Calculated properties

substitutional Cl on the O site in amorphous In-Zn-O (In:Zn = 5:1), O site with O–In bonds of 2.10, 2.11 and 2.15 Å before defect formation, ε_F at the CBM, μ = ½E(Cl2) and ½E(O2); DD-PBE0 (remark: a learned potential made the glass; not checked against measurements; one site in one model; may include the glass's own relaxation; includes a lasting rearrangement of the glass); E^f (q = +1) 0.97 eV
ordered In0.25Al0.75As [P-43m, No. 215], hydrogen replacing arsenic, ordered structure, atoms exchanged with the bulk elements; r²SCAN with HSE06 band edges (remark: not checked against measurements); defect formation enthalpy with the Fermi energy at midgap 3.27 eV; thermodynamically stable charge state at E_F = E_VBM + E_g/2 0.00 e